First-principles data

According to SG4, MgHgTe2 [P3m1] (at 4 GPa) has a calculated smallest valence-to-conduction band gap at the same k-point of 0.522 eV.

At the r2SCAN+D3(BJ) level, K₂NaP [Fm3̄m] shows a conduction-band effective mass of 0.16 m₀.